First-principles data

Compound & Space group & Method & Result \\
\hline
Mo2Zn2Al7 & C2/m & r2SCAN & Vzz(Mo) 5.26 ×10²¹ V/m²; molybdenum electric field gradient (EFG) asymmetry parameter 0.52; unsigned quadrupole coupling constant (QCC) of Mo 2.80 MHz; highest nuclear quadrupole resonance frequency of molybdenum 0.801 MHz; Vzz(Zn) 8.81 ×10²¹ V/m²; zinc electric field gradient (EFG) asymmetry parameter 0.10 \\
Tl3PbCu2F9 & C2 & r2SCAN+U & Vzz(Pb) 12.3 ×10²¹ V/m²; lead electric field gradient (EFG) asymmetry parameter 0.77; Vzz(Cu) -21.4 ×10²¹ V/m²; copper electric field gradient (EFG) asymmetry parameter 0.38; unsigned quadrupole coupling constant (QCC) of Cu 114 MHz; highest nuclear quadrupole resonance frequency of copper 58.2 MHz \\
KNaNpCl6 & P-31c & r2SCAN+U & Vzz(K) -0.144 ×10²¹ V/m²; potassium electric field gradient (EFG) asymmetry parameter 0.00; unsigned quadrupole coupling constant (QCC) of K 0.211 MHz; highest nuclear quadrupole resonance frequency of potassium 0.105 MHz; Vzz(Na) 0.133 ×10²¹ V/m²; sodium electric field gradient (EFG) asymmetry parameter 0.00 \\
SrMnO(BO3) & Pnma & r2SCAN+U & Vzz(Sr) 7.83 ×10²¹ V/m²; strontium electric field gradient (EFG) asymmetry parameter 0.43; unsigned quadrupole coupling constant (QCC) of Sr 57.8 MHz; highest nuclear quadrupole resonance frequency of strontium 9.48 MHz; Vzz(Mn) -4.30 ×10²¹ V/m²; manganese electric field gradient (EFG) asymmetry parameter 0.69 \\
Rb3Sc3HfS8 & R-3m & r2SCAN+rVV10 & Vzz(Rb) -8.38 ×10²¹ V/m²; rubidium electric field gradient (EFG) asymmetry parameter 0.54; unsigned quadrupole coupling constant (QCC) of Rb 27.0 MHz; highest nuclear quadrupole resonance frequency of rubidium 14.2 MHz; Vzz(Sc) -0.55 ×10²¹ V/m²; scandium electric field gradient (EFG) asymmetry parameter 0.63 \\
HgMnAl4Se8 & P-4 & r2SCAN+rVV10 & Vzz(Mn) 1.76 ×10²¹ V/m²; manganese electric field gradient (EFG) asymmetry parameter 0.00; unsigned quadrupole coupling constant (QCC) of Mn 14.0 MHz; highest nuclear quadrupole resonance frequency of manganese 4.21 MHz \\
CrCo2Ni & R-3m & r2SCAN & Vzz(Co) 0.82 ×10²¹ V/m²; cobalt electric field gradient (EFG) asymmetry parameter 0.66; unsigned quadrupole coupling constant (QCC) of Co 8.35 MHz; highest nuclear quadrupole resonance frequency of cobalt 1.71 MHz; Vzz(Ni) -2.85 ×10²¹ V/m²; nickel electric field gradient (EFG) asymmetry parameter 0.16 \\
CoRuSi & Pnma & r2SCAN & Vzz(Co) 1.80 ×10²¹ V/m²; cobalt electric field gradient (EFG) asymmetry parameter 0.38; unsigned quadrupole coupling constant (QCC) of Co 18.3 MHz; highest nuclear quadrupole resonance frequency of cobalt 3.87 MHz; Vzz(Ru) -5.59 ×10²¹ V/m²; ruthenium electric field gradient (EFG) asymmetry parameter 0.44 \\
Y4CuO7 & C2/m & r2SCAN & Vzz(Cu) -1.64 ×10²¹ V/m²; copper electric field gradient (EFG) asymmetry parameter 0.18; unsigned quadrupole coupling constant (QCC) of Cu 8.73 MHz; highest nuclear quadrupole resonance frequency of copper 4.39 MHz \\
YbPtP & P-6m2 & r2SCAN & Vzz(P) -3.39 ×10²¹ V/m²; phosphorus electric field gradient (EFG) asymmetry parameter 0.02 \\
Y3ReO7 & C2221 & r2SCAN & Vzz(Re) -15.0 ×10²¹ V/m²; rhenium electric field gradient (EFG) asymmetry parameter 0.91; unsigned quadrupole coupling constant (QCC) of Re 703 MHz; highest nuclear quadrupole resonance frequency of rhenium 189 MHz \\
Pd3PtAl3Si & R3 & r2SCAN & Vzz(Pd) -1.16 ×10²¹ V/m²; palladium electric field gradient (EFG) asymmetry parameter 0.99; unsigned quadrupole coupling constant (QCC) of Pd 18.5 MHz; highest nuclear quadrupole resonance frequency of palladium 4.91 MHz; Vzz(Al) -1.43 ×10²¹ V/m²; aluminum electric field gradient (EFG) asymmetry parameter 0.53 \\
La3CoSn2 & Pnma & r2SCAN & Vzz(Co) 6.86 ×10²¹ V/m²; cobalt electric field gradient (EFG) asymmetry parameter 0.01; unsigned quadrupole coupling constant (QCC) of Co 69.7 MHz; highest nuclear quadrupole resonance frequency of cobalt 14.9 MHz \\
WMo4 & I4/m & r2SCAN & Vzz(W) 0.50 ×10²¹ V/m²; tungsten electric field gradient (EFG) asymmetry parameter 0.00; Vzz(Mo) 0.81 ×10²¹ V/m²; molybdenum electric field gradient (EFG) asymmetry parameter 0.83; unsigned quadrupole coupling constant (QCC) of Mo 0.430 MHz; highest nuclear quadrupole resonance frequency of molybdenum 0.117 MHz \\
Ba2Pt6SiSb & C2/m & r2SCAN & Vzz(Sb) 5.97 ×10²¹ V/m²; antimony electric field gradient (EFG) asymmetry parameter 0.31; unsigned quadrupole coupling constant (QCC) of Sb 78.3 MHz; highest nuclear quadrupole resonance frequency of antimony 23.1 MHz \\
SrIr2Si2 & Fddd & r2SCAN & Vzz(Sr) 4.18 ×10²¹ V/m²; strontium electric field gradient (EFG) asymmetry parameter 0.47; unsigned quadrupole coupling constant (QCC) of Sr 30.8 MHz; highest nuclear quadrupole resonance frequency of strontium 5.05 MHz; Vzz(Si) 6.21 ×10²¹ V/m²; silicon electric field gradient (EFG) asymmetry parameter 0.61 \\